Computed values

| crystal | case | functional | remark | result |
|---|---|---|---|---|
| HfCl/HfSi(210) (Si termination, lattice parameters b < c < a) | - | rev-vdW-DF2 | - | nearest-neighbour Hf_ads–Si_surf distance 2.50 Å; shortest Hf_ads–Hf_surf distance 3.09 Å; nearest-neighbour Cl_ads–Hf_surf distance 2.72 Å; d(Hf–Cl) in the adsorbate 2.44 Å |
| adsorbed HfCl4 on the clean (001) surface of C54-TiSi2 | not dissociated, surface concentration 0.64E14 cm-2 | rev-vdW-DF2 | may include a relaxation of the slab itself; partly dissociated, with a bond stretched by over 18%; the thin slab distorts; the surface is metastable, as it has a lower form | shortest interfacial Hf-Si bond, adsorbate Hf to substrate Si 2.62 Å |